Simulation summary

Formula & Space group & Theory & Remark & ΔE$_f$ [eV atom⁻¹] \\
\hline
cobalt(II) metaphosphate & P$\bar{3}$1m, no. 162 & WC & not the ground state; doubtful: it includes the strain energy of another functional's geometry & -1.74 \\